| Crystal | Symmetry | System | Functional | Result |
|---|---|---|---|---|
| ScTi3V4W4B8C4 | Pmm2, no. 25 | - | r2SCAN | work of adhesion to MgO(001) (r2SCAN) 2.23 J/m² |
| YHf2Ga9 | P4/mmm, no. 123 | - | r2SCAN | work of adhesion to MgO(001) (r2SCAN) 0.61 J/m²; r2SCAN wetting ratio Wa/Wc on MgO(001) substrates 0.29 |
| TaRu2Be | Fm-3m | partner: MgO(001) | r2SCAN | work of adhesion to MgO(001) (r2SCAN) 1.99 J/m²; r2SCAN wetting ratio Wa/Wc on MgO(001) substrates 0.34 |
| TaOs4Al3 | I4/mmm, no. 139 | - | r2SCAN | work of adhesion to MgO(001) (r2SCAN) 2.35 J/m² |